DFT results

compound, symmetry, method, net magnetization [μ_B/atom]
RbNaNb2O6, Amm2, r²SCAN, 0.00